Computed values

formula	space group	system	method	result
Pt10WMo	No. 12	-	r²SCAN	density of states within about 0.4 eV of the Fermi level 0.927 states/eV per atom; highest zone-centre vibration of the computed cell 188.1 cm⁻¹; energy of mixing from WPt5 and MoPt5 in the Cmmm structure -0.258 meV/atom
MoTa2N3	No. 155	+2% uniaxial strain along [0001], other dimensions held	r²SCAN+SOC	density of states within about 0.2 eV of the Fermi level 0.382 states/eV per atom; energy relative to the unstrained cell 10.01 meV/atom; uniaxial stress, positive in tension 15.02 GPa
GaIn4PAs4	No. 44	-1.6% uniaxial strain along [010]	r²SCAN	volume 26.5 Å³ per atom
Pd2AgAl	P4/mmm	-	HSE03	computed band gap 0.00 eV